First-principles data

When NiAs-type barium oxide in #194 is calculated with r²SCAN+rVV10, the mean atomic volume is 21 Å^3/atom.

When NiCu2Be2 in I4/mmm is calculated with DFT (r2SCAN), the mass density is 7.07 g/cm3, the E_compound − E_competing phases is 2 meV/atom, the cohesive energy (E_coh) is 4.24 eV per atom and the density of states at the Fermi level is 0.32 per eV per atom.

When Y6Hf12Ga4N9 in #2 is calculated with DFT (r2SCAN), the net magnetization is 0.0 Bohr magnetons per atom.

When an interstitial hydrogen atom in Be2GeSiAs4 in #7 is calculated with r²SCAN+rVV10, the binding energy (BE) of one additional H atom is -1.67 eV, the relaxation volume Ω_rel of an interstitial hydrogen atom is 1.1 Å³ and the change in total magnetization of the cell upon insertion of one H atom is 0.00 μB.

When ZrGe in Cmcm is calculated with r²SCAN+rVV10, the formation energy is -0.9 eV per atom.

When BiScSe3 in #62 is calculated with r²SCAN+rVV10, the mass density is 6.15 g/cm3, the E_compound − E_competing phases is 17 meV/atom and the cohesive energy (E_coh) is 4.16 eV per atom.

When Ba2CaMoO6 in Fm-3m is calculated with DFT (r2SCAN), the mass density is 5.70 g/cm3, the E_compound − E_competing phases is -47 meV/atom and the cohesive energy (E_coh) is 5.82 eV per atom.

We ran hybrid DFT (HSE06) on SrCa2CdO4 in #166 and found that its minimum direct CB1–CB2 splitting near the CBM (HSE06, up to 5 eV) is 2.27 eV.

We ran DFT (r2SCAN) on HfZr2Fe5Co in P-3m1 and found that its mean atomic volume is 15 Å^3/atom.

When MgTi3O6 in #146 is calculated with DFT (r2SCAN), the net magnetization is 0.2 Bohr magnetons per atom.

We ran r²SCAN+U on Tl4Ca8MnTa10NbO39 in P1 (remark: the magnetic order is undecided) and found that its largest local moment is 3.24 μB, its spontaneous magnetization is 0.05 T and its magnetic energy difference ΔE = E_other − E_FM (lowest-energy other order) is 0.0 meV per magnetic atom.

We ran hybrid DFT (HSE06) on Lu12Zr11PO41N in #8 and found that its calculated E_g is 4.5 eV.

When the (0001) face of indium oxide (In2O3) in #166 is calculated with r²SCAN+rVV10, the semilocal ionisation potential IP = E_vac − E_V is 7.82 eV and the CBM depth below vacuum (semi-local functional) is 6.37 eV. In experiments on In2O3 (Ia-3), the ionisation energy is 8.15 eV and the electron affinity is 4.5 eV.

We ran DFT (r2SCAN) on Lu2Sc4WN8 in #115 and found that its mass density is 7.24 g/cm3, its E_compound − E_competing phases is 143 meV/atom, its cohesive energy (E_coh) is 6.43 eV per atom and its density of states at the Fermi level is 0.18 per eV per atom.

When La5RhSn4 in #63 is calculated with DFT (r2SCAN), the mean atomic volume is 31 Å^3/atom.

We ran DFT (r2SCAN) on the (4 1 1) face of Th5AgIn2 in #140 and found that its vacuum work function is 3.5 eV.

When Cs2Sc6S9 in P-31m is calculated with r²SCAN+rVV10, the formation energy is -2.1 eV per atom.

We ran DFT (r2SCAN) on Li7CuAl8O16 in #166 and found that its stabilisation energy of the self-trapped hole relative to the delocalised hole is 1.23 eV and its single-particle level of the hole polaron measured from the VBM is 2.48 eV.

When MgNi7Hf4O16 in #166 is calculated with hybrid DFT (HSE06) (remark: the magnetic order is undecided), the net magnetization is 0.5 Bohr magnetons per atom.

When Nb4Ru4Si7 in I4/mmm is calculated with DFT (r2SCAN), the mean atomic volume is 14 Å^3/atom.

We ran DFT (r2SCAN) on MoSn16Ge8Si7 in P-4 and found that its formation energy is 0.2 eV per atom.

When the (1 1 0) face of Cs2AuSi in #121 is calculated with DFT (r2SCAN), the E_surf is 0.1 J m-2.

When Sr3Ga2O6 in I4/mmm is calculated with hybrid DFT (HSE06), the net magnetization is 0.0 Bohr magnetons per atom.

We ran DFT (r2SCAN) on the (0001) face of FeWN2 in #194 and found that its vacuum work function is 3.6 eV.

When PbTiI6 in #164 is calculated with r²SCAN+rVV10, the calculated minimum direct energy gap is 1.89 eV.

When rutile magnesium fluoride is calculated with r²SCAN+rVV10, the elongation of the equilibrium morphology is 1.07, the flatness of the Wulff polyhedron is 1, the Wulff area fraction of the main facet family is 44 %, the average surface energy of the equilibrium crystal shape is 0.98 J m-2, the E_form (5 nm NP) is -3.787 eV per atom and the equilibrium morphology sphericity is 0.93.

We ran DFT (r2SCAN) on Cd4Ta3SbO14 in #51 and found that its mass density is 7.97 g/cm3 and its cohesive energy (E_coh) is 5.47 eV per atom.

When cubic palladium diselenide is calculated with DFT (r2SCAN), the shear elastic modulus is 13 GPa and the Young's modulus E is 39 GPa.

We ran DFT (r2SCAN) on Pd12Cu3Sb4 in P63/m and found that its mean atomic volume is 16 Å^3/atom.

When CuGe2P3 in Cc is calculated with DFT (r2SCAN), the mass density is 4.37 g/cm3, the E_compound − E_competing phases is -37 meV/atom and the cohesive energy (E_coh) is 3.78 eV per atom. Measurements on CuGe2P3 (phase not stated) find a density of 4.318 g/cm³.

We ran r²SCAN+rVV10 on AsTe2 in #5 and found that its net magnetization is 0.0 Bohr magnetons per atom.

When ZrVGe in #129 is calculated with DFT (r2SCAN), the mean atomic volume is 17 Å^3/atom.